First-principles data

DFT (PBE) run on HgZnSSe (No. 160), neutral v_{Se} center, 28-site supercell, all Δμ = 0 relative to the elemental phases finished: defect formation enthalpy ΔHf = 1.75 eV
PBE+D3(BJ) run on CeTe3 (Cmcm), sheet, 1 layer (remark: doubtful) finished: N(E) within ~0.2 eV of EF = 1.603 states/eV per atom, spin polarisation near the Fermi level = 82.24 %
r2SCAN+rVV10 run on 2H-stannic sulfide (No. 164), Ga_{Sn} center, 16.7% Ga-doped, under +1.6% (0001) epitaxial strain finished: calculated largest energy gap near the Fermi level = 0.983 eV, calculated HOMO-LUMO energy gap ΔEHL = 0.000 eV [measured: undoped SnS2 (2H, P-3m1): band gap = 2.2 eV (indirect)]
HSE06 hybrid DFT run on Ge5Si(11-20) surface (No. 156), 6.1-Å-thick slab passivated with hydrogen finished: electron affinity = 3.13 eV